DFT results

r2SCAN+rVV10 predicts that Y2FeB (#160) has a ⟨q_Bader⟩(Y) of 1.07 e, a ⟨q_Bader⟩(Fe) of -0.87 e and a ⟨q_Bader⟩(B) of -1.27 e.
r2SCAN+U predicts that Co3OF5 (#6) has an energy above hull (E_hull) of 51 meV atom⁻¹ and a mass per unit volume of 4.73 g/cc.
r2SCAN predicts that Mg2Pt3In2 (R-3m) has an imaginary part of the dielectric constant due to interband transitions at 0.5 eV of 37, an imaginary part of the dielectric constant due to interband transitions at 0.75 eV of 31, an imaginary part of the dielectric constant due to interband transitions at 1 eV of 25, an imaginary part of the dielectric constant due to interband transitions at 1.25 eV of 35, an imaginary part of the dielectric constant due to interband transitions at 1.5 eV of 29 and an imaginary part of the dielectric constant due to interband transitions at 2 eV of 16.
r2SCAN predicts that Mg4Ni (Ibam) has a Drude plasma energy ħΩ_p of 5.07 eV, a root mean square (RMS) electron velocity on the Fermi surface of 7.39 ×10⁵ m/s, a bulk resistivity × electron mean free path of 15.1 ×10⁻¹⁶ Ω m², a minimum plasma energy ħω_p of 4.27 eV, a maximum plasma frequency of 5.99 eV and a ρλ product along the best axis of 11.4 ×10⁻¹⁶ Ω m².
r2SCAN gives Nb4WMo3 (P4/mmm) an imaginary part of the dielectric constant due to interband transitions at 0.5 eV of 53, an imaginary part of the dielectric constant due to interband transitions at 0.75 eV of 31, an imaginary part of the dielectric constant due to interband transitions at 1 eV of 27, an imaginary part of the dielectric constant due to interband transitions at 1.25 eV of 27, an imaginary part of the dielectric constant due to interband transitions at 1.5 eV of 29 and an imaginary part of the dielectric constant due to interband transitions at 2 eV of 19.
r2SCAN gives Ti4MnRh5 (#123) an imaginary part of the dielectric constant due to interband transitions at 3 eV of 22 and an imaginary part of the dielectric constant due to interband transitions at 5 eV of 12.
r2SCAN+rVV10 shifted to the HSE06 gap predicts that Ag2S3 (#43) has a na(589 nm) of 3.15, a refractive index nb at 589 nm of 2.87 and a n (E ∥ c, λ = 589 nm) of 2.62.
r2SCAN + spin-orbit coupling predicts that HgTi2I6 (#12) has a m_orb(Ti) for M ∥ [−0.13 0 1] of -0.031 μ_B and a m_orb(Ti) for M ∥ b of -0.050 μ_B.
r2SCAN gives Y2Ir3Pd2B4 (#69) a mean Bader basin volume V_Bader of Y of 14.6 Å^3, a mean Bader basin volume V_Bader of Ir of 19.4 Å^3, a mean Bader basin volume V_Bader of Pd of 16.2 Å^3 and a mean Bader basin volume V_Bader of B of 8.3 Å^3.
r2SCAN+rVV10 predicts that NaLi2NpBr8 (#2) has an electron effective mass along a of 13 m_e.
r2SCAN gives Nb3Ru3Ir2 (#47) a bulk elastic modulus of 276 GPa.
r2SCAN predicts that K2SrSn4 (#15) has a density of states at the Fermi level with spin-orbit coupling of 0.12 per eV per atom.